DFT results

r2SCAN+rVV10 gives CuIn₃SnP₄ (space group #160) a heat of formation of -0.16 eV/atom. DFT (r2SCAN) predicts that Fe7Ge (space group Fm-3m) has a heat of formation of 0.03 eV/atom.